Calculated properties

| Crystal | Space group | Case | Method | Remark | Result |
|---|---|---|---|---|---|
| MgCu₂SiSe₄ | I4̄2m, tetragonal | - | r²SCAN0 | - | calculated direct gap E_g,dir 3.044 eV |
| BaGe₇P₁₂ | R3̄, rhombohedral | under biaxial strain of +2% in the (0001) plane, other dimensions fixed | HSE06 | - | calculated direct gap E_g,dir 1.724 eV |
| BaB6 | Pm-3m | - | r2SCAN | doubtful: the gap is so narrow that the bands may be crossed or inverted | calculated direct gap E_g,dir 0.017 eV |
| vacancy-ordered double perovskite K₂SnCl₆ | Fm3̄m, cubic | - | PBE0 | - | calculated direct gap E_g,dir 4.509 eV |
| BaYBS4 | C2/m | on the lattice of BaBiBS4 | r2SCAN | - | calculated direct gap E_g,dir 2.214 eV |
| BeCu₂GeS₄ | I4̄, tetragonal | -1.5% (001) biaxial strain | HSE12s | - | calculated direct gap E_g,dir 2.812 eV; median optical excitation energy 7.109 eV |
| C10H10F6IN2P | C2/m | - | r²SCAN+D4 | - | calculated direct gap E_g,dir 3.837 eV |
| CsKLiSb (cesium potassium lithium antimonide) | P2₁/m, monoclinic | at the lattice parameters of CsRbLiSb | DD-r²SCANH | - | calculated direct gap E_g,dir 2.161 eV |